Calculated properties

The (110) face of tetragonal Sc3BC3 in P4/mmm (slab thickness = 11.7 Å) was studied in PBEsol, where its work function equals 3.85 eV.